Calculated properties

PtCo₆Fe in No. 123; revPBE; near-Fermi-level density of states (DOS, window half-width ≈ 0.2 eV) 1.138 states/eV per atom; electron spin polarization in an energy window around E_F -66.27 %; largest single-site spin moment (m_max) 2.522 μB